| compound | symmetry | system | theory | remark | result |
|---|---|---|---|---|---|
| MoLa<sub>4</sub>SeS<sub>2</sub>Te<sub>8</sub> | #8 | - | rev-vdW-DF2 | doubtful: the cell and its end members may not have kept one structure | energy of mixing from La2SeSTe4 and La2MoSTe4 in the Amm2 structure 16.77 meV/atom |
| YBiO<sub>3</sub> | #33 | - | MACE-MPA-0 (machine-learned potential) | - | shear modulus (Hill average) 41.91 GPa; Young's modulus (Hill average) 107.6 GPa; highest zone-centre vibration of the computed cell 542.9 cm⁻¹; Poisson's ratio (Hill average) 0.284; longitudinal speed of sound in a polycrystal 4.388 km/s; transverse speed of sound in a polycrystal 2.412 km/s |
| ZrMg<sub>3</sub> | #123 | neutral krypton interstitial, 48-site supercell, μ_Zr at the Zr-rich limit | DFT (LDA) | doubtful: it includes the strain energy of another functional's geometry | formation energy 5.1 eV |
| NiIr<sub>2</sub>ScB | #123 | neutral nickel on the iridium site, calculated in a cell of 30 atoms | MGGAC | - | density of states within about 0.4 eV of the Fermi level 0.295 states/eV per atom |
| SnCo<sub>3</sub>Ta<sub>2</sub>(10-10) surface | #194 | 12.9 Å thick film | r²SCAN+rVV10 | - | surface energy 3.3 J/m² |
| Mn3GeC | R-3m | Pb substituting for Ge, 1 in 7 | PET-OMat-S (machine-learned potential) | - | substitution energy 1.2 eV |
| AlGaSrS<sub>4</sub>(1 0 0) surface | #125 | 11.0 Å thick film | PBEsol+D3(BJ) | doubtful: it includes the strain energy of another functional's geometry | surface energy 0.5 J/m² |
| ordered Ni<sub>2</sub>Ge<sub>0.5</sub>Si<sub>0.5</sub> | #99 | neutral vacancy on the nickel sublattice (5-fold site), calculated in a cell of 24 atoms | optB88-vdW | - | density of states within about 0.4 eV of the Fermi level 0.319 states/eV per atom |
| MoW<sub>4</sub>Ta<sub>2</sub>(0 1 0) surface | #8 | 9.0 Å thick film | DFT-r2SCAN | - | mean distance to the nearest neighbour 2.682 Å; distance between the film's outermost nuclei 6.835 Å; shortest distance between two atoms 2.651 Å |
| GaAl3P2As2 | Amm2 | Sb substituting for As, 1 in 8 | DFT-HSE06 | - | theoretical widest gap near the Fermi level 1.730 eV; theoretical gap between filled and empty levels 1.730 eV |
| InCl<sub>3</sub> | - | zinc incorporated on the indium sublattice in a sheet, 1 of 8 replaced | DFT-r2SCAN | - | lattice constant a 6.424 Å; height between the outermost atoms 2.908 Å; mean distance from the doped site to its 6 nearest neighbours 2.435 Å; change in area per atom -1.313 % |
| NbGaSr<sub>2</sub>O<sub>6</sub>(1 0 0) surface | #87 | 5.5 Å thick film | DFT-r2SCAN | - | surface energy 1.1 J/m² |
| NbW2Mo | F-43m | - | HSE12 | - | density of states within about 0.2 eV of the Fermi level 0.337 states/eV per atom; mean Fermi velocity 9.383 10⁵ m/s |
| V2MoCr | Fm-3m, cubic | - | DFT-PBEsol | - | density of states within about 0.2 eV of the Fermi level 0.796 states/eV per atom; mean Fermi velocity 5.363 10⁵ m/s; shear modulus (Hill average) 67.39 GPa; Young's modulus (Hill average) 184.7 GPa; elastic constant C11 402.5 GPa; elastic constant C12 155.8 GPa |
| Al<sub>4</sub>CdAs<sub>4</sub>S | #160 | germanium incorporated on the aluminum sublattice (site 3 of 4), 1 of 16 replaced | DFT (LDA) | doubtful: the moment doesn't fit the electron count, so bands are partly filled on this k-mesh | net spin moment of the cell 0.617 μB; largest spin moment on one atom 0.119 μB |
| Cd5HgO6 | C2/m | Ga substituting for Cd (site 2 of 3), 1 in 15 | DFT-HSE06 | - | density of states within about 0.4 eV of the Fermi level 0.034 states/eV per atom |